A (11-20) slab of ordered ZnS0.5Te0.5 (P3m1, no. 156) (8.1 Å thick layer) was studied in HSE06@PBE, where its computed lowest direct bandgap equals 2.855 eV. A (100) slab of HfGeO4 (Cmmm, no. 65) (13.0 Å thick layer) was studied in HSE06@PBE, where its computed lowest direct bandgap equals 2.843 eV. The (110) surface of Cs2LiCl3 (Cmcm) (8.4 Å film) was studied in PBE, where its computed lowest direct bandgap equals 4.312 eV. Within PBE0, SnSi5 (P3m1, no. 156) (remark: doubtful: the step to a band edge, which was taken from another method's bands, may not hold here) is found to have a computed lowest direct bandgap of 1.579 eV.